DFT results

crystal, space group, system, functional, remark, result, experimental value
zinc selenide ZnSe, -, "Cl_{i} diffusion, singly positive", DFT (r2SCAN), this method missed its lab check, Em (3D) 0.59 eV, -
orthorhombic titanium boride Ti5B6, Cmmm, "B vacancy (V_{B}) diffusion, path: the easiest", r²SCAN on a learned potential's paths, -, migration energy barrier 1.51 eV, -
3C-SiC, F-43m, "S_{i} diffusion, doubly positive", hybrid DFT (HSE06), -, Em (3D) 2.48 eV, -
aluminum nitride AlN, -, "Br_{i} diffusion, singly negative", RPA+ on HSE06's orbitals, "r2SCAN's barrier changed by +0.30 eV from the smaller supercell to the larger, so it may not be converged in the cell's size; r2SCAN's value in the smaller cell, where this and the later corrections are taken, differs from the larger cell's by 0.31 eV; this method missed its lab check", migration barrier in the (0 0 1) plane 1.37 eV, -
TiO2, -, "Au migration by the interstitial mechanism, rutile, charge +1", RPA+ on HSE06's orbitals, this method missed its lab check, migration energy along the [0 0 1] direction 0.58 eV, -
cubic cadmium oxide CdO, Fm-3m, "Cd_{i} diffusion, ion charge: 2, path: the easiest", HSE06 on a learned potential's paths, -, migration energy barrier 0.04 eV, -
GaP, F-43m, "Ta migration by the interstitial mechanism, zinc-blende, charge 0, unpaired electrons: 1", DFT (r2SCAN), "The search reached its limit of time before it had tried every likely hop, so a lower path is likelier than usual; If the spin changes on the way, to 3 unpaired electrons, the barrier in r2SCAN could be as low as 1.66 eV; If the spin changes on the way, to 3 unpaired electrons, the barrier in HSE06 could be as low as 1.70 eV", Em (3D) 1.95 eV, -
trigonal barium zirconium tungsten oxide BaZrWO6, P-31c, "Ba_{i} diffusion, ion charge: 2, path: the easiest", HSE06 on a learned potential's paths, -, migration energy barrier 0.90 eV, -
cubic gallium bismuth arsenide Ga8BiAs7, F-43m, "Ga vacancy (V_{Ga}) diffusion, ion charge: 3, path: the easiest", r²SCAN on a learned potential's paths, -, migration energy barrier 1.92 eV, -
tetragonal copper indium gallium sulfide Cu2InGaS4, I-4, "Cu vacancy (V_{Cu}) diffusion, ion charge: 1, path: the easiest", HSE06 on a learned potential's paths, -, migration energy barrier 1.04 eV, -
β-Si3N4, P63/m, "Zn_{i} diffusion, net charge 0", DFT (r2SCAN), -, migration energy along [0 0 1] 0.03 eV, -
rhombohedral LaAlO3, R-3c, "Pd_{i} diffusion, doubly positive", DFT (r2SCAN), -, Em (3D) 3.30 eV, -
rutile SnO2, -, "interstitial vanadium diffusion, triply positive, unpaired electrons: 2", RPA+ on HSE06's orbitals, this method missed its lab check, migration energy along the [0 0 1] direction 0.85 eV, -
wurtzite BeO, P63mc, "Hf_{i} diffusion, doubly positive", hybrid DFT (HSE06), -, migration barrier in the (0 0 1) plane 2.14 eV, -
Ni, Fm-3m, "Ge migration by the vacancy mechanism, fcc, on Ni's site, paired with a vacancy of Ni", DFT (r2SCAN), -, Em (3D) 1.26 eV; maximum saddle-point energy of jumps in which the solute moves 0.74 eV; activation energy of the diffusion coefficient 2.53 eV; energy of vacancy formation 1.52 eV; Eb(sol–vac) (attraction positive) 0.24 eV, "Ni (phase not stated): activation energy of diffusion = 264 kJ/mol (single crystal, for Ge, 939 to 1675 K)"
BN, -, "P migration by the vacancy mechanism, hexagonal, on N's site, paired with a vacancy of N, charge +1", CCSD(T) embedded in RPA+, "r2SCAN's value in the smaller cell, where this and the later corrections are taken, differs from the larger cell's by 0.21 eV; this method missed its lab check", migration barrier in the (0 0 1) plane 5.42 eV, -
Pt, -, He_{i} diffusion, DFT (r2SCAN), -, Em (3D) 0.03 eV, -
ordered ferroelectric HfZrO4, -, "Ag_{i} diffusion, doubly positive, unpaired electrons: 1", DFT (r2SCAN), this method missed its lab check, migration energy along the [1 0 0] direction 1.55 eV, -
WC-type TaN, P-6m2, V_{Ta}-mediated Si_{Ta} diffusion, DFT (r2SCAN), -, migration barrier in the (0 0 1) plane 3.85 eV; upper limit on E_mig for 3D diffusion 4.61 eV, -
orthorhombic MgGeN2, -, "Mg_{i} diffusion, ion charge: 2, path: the easiest", r²SCAN on a learned potential's paths, -, migration energy barrier 0.69 eV, -
InP, -, "N migration by the interstitial mechanism, zinc-blende, charge 0, unpaired electrons: 1", DFT (r2SCAN), "In r2SCAN, at the highest saddle, a mostly filled level lies 0.20 eV above the host's conduction edge, so with that method's gap the defect may not hold this charge there", Em (3D) 1.39 eV, -
tetragonal magnesium fluoride MgF2, I41/amd, "F_{i} diffusion, ion charge: -1, path: the easiest", r²SCAN on a learned potential's paths, -, migration energy barrier 0.10 eV, -
hexagonal La2O3, -, "H_{i} diffusion, singly positive", CCSD(T) embedded in RPA+, this method missed its lab check, migration barrier in the (0 0 1) plane 0.47 eV, -
ordered zinc-blende SiGe, -, "Ni_{i} diffusion, net charge 0", RPA+ on r²SCAN's orbitals, -, Em (3D) 0.32 eV, -
Si, -, "V_{Si}-mediated As_{Si} diffusion, singly negative, unpaired electrons: 2", RPA+ on HSE06's orbitals, "If the spin changes on the way, to 0 unpaired electrons, the barrier in r2SCAN could be as low as 1.15 eV; If the spin changes on the way, to 0 unpaired electrons, the barrier in HSE06 could be as low as 1.19 eV; The program warned of gap_may_close and lost_moment; this method missed its lab check", Em (3D) 1.31 eV, -
bixbyite In2O3, Ia-3, "Au_{i} diffusion, triply positive", hybrid DFT (HSE06), -, Em (3D) 1.66 eV, -
niningerite (MgS), -, "Mg vacancy (V_{Mg}) diffusion, ion charge: 2, path: the easiest", r²SCAN on a learned potential's paths, -, migration energy barrier 1.19 eV, -
3R-MoSe2, R3m, "Se_{i} diffusion, path: the easiest", r²SCAN+rVV10 on a learned potential's paths, -, migration energy barrier 1.05 eV, -
zinc oxide ZnO, -, "P_{i} diffusion, triply positive", DFT (r2SCAN), "In r2SCAN a form with the displaced host atom further from the guest, or the host further rearranged, lies up to 0.3 eV below the lowest compact form; At the lowest form or the saddle a carrier is only weakly bound, and spreads over much of the supercell; this method missed its lab check", migration barrier in the (0 0 1) plane 1.37 eV, -
diamond-cubic C, -, "Br_{i} diffusion, singly positive", RPA+ on HSE06's orbitals, not checked against measurements, Em (3D) 5.44 eV, -
ZnTe, -, "Al migration by the vacancy mechanism, zinc-blende, on Zn's site, paired with a vacancy of Zn, charge -1", hybrid DFT (HSE06), this method missed its lab check, Em (3D) 1.52 eV, -
antiperovskite Mn3RhN, -, "N vacancy (V_{N}) diffusion, path: the easiest", r²SCAN on a learned potential's paths, -, migration energy barrier 2.26 eV, -